Computed values

In$_{2}$Se (indium(I) selenide) [P$\bar{3}$m1, #164] by r2SCAN+rVV10 => density 6.41 g/cc, decomposition energy (negative if stable) 49 meV/atom, cohesion energy 3.05 eV/atom, electronic density of states at the Fermi level N(E$_{F}$) 0.29 per eV per atom; vs measured: In2Se (phase not stated): density = 6.17 g/cm³
ZrFeAl [Amm2, #38] by r²SCAN => density 5.96 g/cc, decomposition energy (negative if stable) 9 meV/atom, cohesion energy 5.05 eV/atom, electronic density of states at the Fermi level N(E$_{F}$) 0.64 per eV per atom
Y$_{2}$CuSe [R$\bar{3}$m, #166] by r2SCAN+rVV10 => density 5.66 g/cc, decomposition energy (negative if stable) 95 meV/atom, cohesion energy 4.95 eV/atom, electronic density of states at the Fermi level N(E$_{F}$) 0.68 per eV per atom
MgNiGe2O6 [R3] by r2SCAN+U => density 5.57 g/cc, decomposition energy (negative if stable) 16 meV/atom
ThCo$_{2}$Ga$_{3}$ [P6/mmm, #191] by r²SCAN => density 9.67 g/cc, decomposition energy (negative if stable) 57 meV/atom, cohesion energy 4.36 eV/atom, electronic density of states at the Fermi level N(E$_{F}$) 0.58 per eV per atom
AgHgSeF [Pmma, #51] by r²SCAN => density 7.81 g/cc, decomposition energy (negative if stable) 30 meV/atom, cohesion energy 2.42 eV/atom
TiPd$_{5}$Si [P4/mmm, #123] by r²SCAN => density 9.66 g/cc, decomposition energy (negative if stable) -25 meV/atom, cohesion energy 4.96 eV/atom, electronic density of states at the Fermi level N(E$_{F}$) 0.28 per eV per atom
CdSe [P63mc] by r²SCAN => density 5.51 g/cc, decomposition energy (negative if stable) -416 meV/atom, cohesion energy 2.56 eV/atom; vs measured: CdSe (hexagonal, P63mc): density = 5.67 g/cm³
YSc$_{2}$Rh [Pnma, #62] by r²SCAN => density 5.03 g/cc, decomposition energy (negative if stable) 23 meV/atom, cohesion energy 4.93 eV/atom, electronic density of states at the Fermi level N(E$_{F}$) 0.93 per eV per atom
ZrMnSi [Pnma] by r²SCAN => density 5.94 g/cc, decomposition energy (negative if stable) -78 meV/atom, cohesion energy 5.30 eV/atom, electronic density of states at the Fermi level N(E$_{F}$) 0.24 per eV per atom
MgAlAsSe [R3m, #160] by r²SCAN => density 3.48 g/cc, cohesion energy 3.67 eV/atom
xenotime-type scandium arsenate by r²SCAN => density 4.41 g/cc, decomposition energy (negative if stable) -117 meV/atom, cohesion energy 5.51 eV/atom